Calculated properties

## monoclinic Ag3Au8 (100) surface (space group No. 12), 8.8 Å thick film
HSE results
work function Φ: 4.76 eV

## tetragonal Zn3Au4Ni (110) surface (space group No. 123), 8.8 Å thick film
GGA-PBEsol results
work function Φ: 4.96 eV